DFT results

Crystal  Space group  Case  Functional  Remark  Result  measured
FrCsPb2F6  Fm-3m  under biaxial strain of -2.4% in the (111) plane  PET-MAD-S 1.6 (machine-learned potential)  -  lowest optical phonon at the zone centre (negative if imaginary) -61.25 cm⁻¹  -
Co2PtNi2  C2/m  -  EAM (force field)  -  lowest optical phonon at the zone centre (negative if imaginary) 133.5 cm⁻¹  -
InGa3N4  R3m  under +2.25% shear between [1-100] and [11-20]  HSE06 hybrid DFT  -  lowest optical phonon at the zone centre (negative if imaginary) 78.56 cm⁻¹  -
Fr4ZnAs2  R-3m  -  DFT (PBEsol)  -  lowest optical phonon at the zone centre (negative if imaginary) 24.06 cm⁻¹  -
Ga2SbP  I-42d  -  DFT (PBEsol)  -  lowest optical phonon at the zone centre (negative if imaginary) 66.39 cm⁻¹  -
Zr3GeO8  I-42m  under biaxial strain of -1% in the (110) plane  DFT (PBEsol)  -  lowest optical phonon at the zone centre (negative if imaginary) 130.9 cm⁻¹; mean electronic relative permittivity 5.254; long-wavelength refractive index (mean over directions) 2.292  -
Fe3Al  Fm-3m  +1% biaxial strain in the (001) plane  HSE12s  doubtful: the cells may be in different spin or electronic states, so their differences needn't come from the stated change  lowest optical phonon at the zone centre (negative if imaginary) -351.0 cm⁻¹  -
LaHfNbO6  P-31c  -  r2SCAN meta-GGA  -  lowest optical phonon at the zone centre (negative if imaginary) 66.43 cm⁻¹; mean electronic relative permittivity 4.311; long-wavelength refractive index (mean over directions) 2.076; birefringence (extraordinary less ordinary index) -0.180  -
TiPd2  I4/mmm  uniaxial strain ε = -3% along [001]  DFT (PBEsol)  -  lowest optical phonon at the zone centre (negative if imaginary) 147.6 cm⁻¹  -
ZrGe  Cmcm  +3% biaxial strain in the (001) plane  PET-OMAD-S (machine-learned potential)  -  lowest optical phonon at the zone centre (negative if imaginary) 90.34 cm⁻¹  -
CaO  -  under biaxial strain of -1.6% in the (111) plane  r2SCAN meta-GGA  -  lowest optical phonon at the zone centre (negative if imaginary) 298.9 cm⁻¹; mean electronic relative permittivity 3.536; long-wavelength refractive index (mean over directions) 1.880; birefringence (extraordinary less ordinary index) 0.012  unstrained CaO (NaCl type, Fm-3m): electronic permittivity = 3.28; unstrained CaO (lime, cubic, Fm-3m): refractive index = 1.84 (at 589 nm)
NaAgC2  P4/mmm  -  MACE-MPA-0 (machine-learned potential)  -  lowest optical phonon at the zone centre (negative if imaginary) 123.3 cm⁻¹  -